## romarchite (SnO), Co_i, in the growth that favours it most, with chemical potentials relative to the elements of 0 eV for Co
r2SCAN+rVV10 with HSE06 band edges results
remark: an unsure finite-size correction; a lower state may be missing; the defect may not keep this charge in a larger cell; not checked against measurements
charge-state +2 formation energy (E_F at the VB maximum): 2.37 eV

## N2 O1 Si2 (No. 36), Ce_Si, in the growth that favours it most, with chemical potentials relative to the elements of -3.86 eV for Ce and -1.6 eV for Si
r2SCAN with HSE06 band edges results
remark: not converged with the cell's size; not checked against measurements
charge-state 0 formation energy (E_F at the VB maximum): 4.33 eV
charge-state -1 formation energy (E_F at the VB maximum): 8.11 eV
charge-state -2 formation energy (E_F at the VB maximum): 14.25 eV
defect formation energy at mid-gap: 4.33 eV

## γ-InSe, Na_i, in the growth that favours it most, with chemical potentials relative to the elements of -1.44 eV for Na
r2SCAN+rVV10 with HSE06 band edges + a hydrogenic model with r2SCAN's band mass results
remark: a lower state may be missing; not checked against measurements
charge-state 0 formation energy (E_F at the VB maximum): 0.61 eV

## alpha-Al2O3, Ag_i, with the pure elements as reservoirs
HSE results
remark: a lower state may be missing; not checked against measurements
charge-state -1 formation energy (E_F at the VB maximum): 18.53 eV

## paratellurite (TeO2), Na_Te, in the growth that favours it most, with chemical potentials relative to the elements of -2.88 eV for Na and -0.97 eV for Te
r2SCAN with HSE06 band edges results
remark: not checked against measurements
charge-state -3 formation energy (E_F at the VB maximum): 7.67 eV
defect formation energy at mid-gap: 1.42 eV

## ordered Hf0.5Zr0.5O2 (No. 2), B_O, an ordered alloy, on the 2i site with 1 Hf + 2 Zr + 1 O neighbours at a mean 2.20 Å, in the growth that favours it most, with chemical potentials relative to the elements of -0.18 eV for B and -4.2 eV for O
r2SCAN with HSE06 band edges results
remark: an unsure finite-size correction; not checked against measurements
charge-state +5 formation energy (E_F at the VB maximum): -12.77 eV
defect formation energy at mid-gap: 0.68 eV

## Hf1 O2 (No. 29), Pd_i, in the growth that favours it most, with chemical potentials relative to the elements of 0 eV for Pd
r2SCAN with HSE06 band edges results
remark: a lower state may be missing; an unsure finite-size correction; not checked against measurements
charge-state +4 formation energy (E_F at the VB maximum): -2.13 eV

## ZrO2 (Pca21), interstitial P, in the growth that favours it most, with chemical potentials relative to the elements of 0 eV for P
r2SCAN with HSE06 band edges results
remark: a lower state may be missing; not checked against measurements
charge-state +3 formation energy (E_F at the VB maximum): -4.90 eV
charge-state +2 formation energy (E_F at the VB maximum): -0.86 eV
charge-state +1 formation energy (E_F at the VB maximum): 2.11 eV
charge-state 0 formation energy (E_F at the VB maximum): 6.41 eV
charge-state -1 formation energy (E_F at the VB maximum): 9.70 eV
charge-state -2 formation energy (E_F at the VB maximum): 13.94 eV

## rhombohedral Sb2Te3 (No. 166), vanadium replacing antimony, in the growth that favours it most, with chemical potentials relative to the elements of -1.22 eV for V and 0 eV for Sb
r2SCAN+rVV10 with HSE06 band edges results
remark: an unsure finite-size correction; not checked against measurements
charge-state -1 formation energy (E_F at the VB maximum): 0.42 eV
defect formation energy at mid-gap: 0.20 eV

## zincblende AlAs (No. 216), Ba_Al, in the growth that favours it most, with chemical potentials relative to the elements of -2.64 eV for Ba and -1.1 eV for Al
r2SCAN with HSE06 band edges results
remark: not converged with the cell's size; not checked against measurements
charge-state +1 formation energy (E_F at the VB maximum): 2.71 eV
charge-state 0 formation energy (E_F at the VB maximum): 3.39 eV
charge-state -1 formation energy (E_F at the VB maximum): 4.63 eV
defect formation energy at mid-gap: 3.39 eV

## rutile (TiO2), Ru_Ti, with the pure elements as reservoirs
HSE results
remark: a hybrid suits this metal reservoir poorly; not checked against measurements
charge-state 0 formation energy (E_F at the VB maximum): 6.56 eV
charge-state -1 formation energy (E_F at the VB maximum): 8.71 eV
charge-state -2 formation energy (E_F at the VB maximum): 11.44 eV

## ordered Ge0.25Si0.75 (No. 115), Zr_Si, an ordered alloy, on the 2g site with 2 Si + 2 Ge neighbours at a mean 2.38 Å, in the growth that favours it most, with chemical potentials relative to the elements of -1.99 eV for Zr and 0 eV for Si
r2SCAN with HSE06 band edges results
remark: not converged with the cell's size; not checked against measurements
charge-state -1 formation energy (E_F at the VB maximum): 5.05 eV

## ZB GaAs, Ru_Ga, in the growth that favours it most, with chemical potentials relative to the elements of -0.43 eV for Ru and -0.45 eV for Ga
r2SCAN with HSE06 band edges results
remark: not checked against measurements
charge-state +1 formation energy (E_F at the VB maximum): 1.57 eV
charge-state 0 formation energy (E_F at the VB maximum): 2.23 eV
defect formation energy at mid-gap: 2.23 eV

## GeAsSe (Pnna), S on Se's site, in the growth that favours it most, with chemical potentials relative to the elements of -0.44 eV for S and -0.29 eV for Se
r2SCAN+rVV10 with HSE06 band edges results
remark: not checked against measurements
charge-state 0 formation energy (E_F at the VB maximum): 0.01 eV
defect formation energy at mid-gap: 0.01 eV

## ordered In0.75Al0.25As (No. 215), C_In, an ordered alloy, in the growth that favours it most, with chemical potentials relative to the elements of 0 eV for C and -0.72 eV for In
r2SCAN+rVV10 with HSE06 band edges results
remark: not checked against measurements
charge-state +1 formation energy (E_F at the VB maximum): 3.65 eV
charge-state 0 formation energy (E_F at the VB maximum): 4.63 eV
charge-state -1 formation energy (E_F at the VB maximum): 5.98 eV
defect formation energy at mid-gap: 4.17 eV

## ordered Ga0.125Al0.875N (No. 8), As_N, an ordered alloy, on the 2a site with 3 Al + 1 Ga neighbours at a mean 1.91 Å, with the pure elements as reservoirs
HSE results
remark: an unsure finite-size correction; not checked against measurements
charge-state +6 formation energy (E_F at the VB maximum): 2.53 eV

## 2H-MoSe2, La_Mo, with the pure elements as reservoirs
HSE results
remark: not converged with the cell's size; a hybrid suits this metal reservoir poorly; not checked against measurements
charge-state 0 formation energy (E_F at the VB maximum): 1.33 eV

## B4 C1 (No. 8), Ge_C, on the 2a site with 6 B neighbours at a mean 1.74 Å, in the growth that favours it most, with chemical potentials relative to the elements of 0 eV for Ge and -0.55 eV for C
r2SCAN with HSE06 band edges results
remark: the defect may not keep this charge in a larger cell; not checked against measurements
charge-state +1 formation energy (E_F at the VB maximum): 2.35 eV
charge-state -1 formation energy (E_F at the VB maximum): 6.21 eV

## Ga1 In1 O4 Zn1 (No. 160), Mn_Ga, in the growth that favours it most, with chemical potentials relative to the elements of -2.6 eV for Mn and -2.5 eV for Ga
r2SCAN with HSE06 band edges results
remark: a lower state may be missing; the defect may not keep this charge in a larger cell; an unsure finite-size correction; not checked against measurements
charge-state +4 formation energy (E_F at the VB maximum): -0.51 eV

## wurtzite CdS (P63mc), F on S's site, in the growth that favours it most, with chemical potentials relative to the elements of -3.8 eV for F and -1.57 eV for S
r2SCAN+rVV10 with HSE06 band edges results
remark: not checked against measurements
charge-state +1 formation energy (E_F at the VB maximum): -0.57 eV
charge-state -1 formation energy (E_F at the VB maximum): 3.48 eV
defect formation energy at mid-gap: 0.54 eV

## wurtzite BeO, Sb_Be, with the pure elements as reservoirs
HSE results
remark: not checked against measurements
charge-state -1 formation energy (E_F at the VB maximum): 18.78 eV
charge-state -2 formation energy (E_F at the VB maximum): 26.25 eV
charge-state -3 formation energy (E_F at the VB maximum): 33.86 eV

## As2Se3 (C2/m), interstitial Ni, in the growth that favours it most, with chemical potentials relative to the elements of -0.79 eV for Ni
r2SCAN+rVV10 with HSE06 band edges results
remark: a lower state may be missing; not checked against measurements
charge-state +4 formation energy (E_F at the VB maximum): 0.84 eV
charge-state +2 formation energy (E_F at the VB maximum): 0.46 eV
charge-state +1 formation energy (E_F at the VB maximum): 0.75 eV
charge-state 0 formation energy (E_F at the VB maximum): 1.14 eV
defect formation energy at mid-gap: 1.14 eV

## BN (F-43m), interstitial As, in the growth that favours it most, with chemical potentials relative to the elements of 0 eV for As
r2SCAN with HSE06 band edges results
remark: a lower state may be missing; an unsure finite-size correction; the guest may have taken a host atom's site; not checked against measurements
charge-state +3 formation energy (E_F at the VB maximum): 11.54 eV

## cubic Y2O3, Pt_i, with the pure elements as reservoirs
HSE results
remark: a lower state may be missing; a hybrid suits this metal reservoir poorly; not checked against measurements
charge-state -2 formation energy (E_F at the VB maximum): 11.87 eV
charge-state -3 formation energy (E_F at the VB maximum): 17.43 eV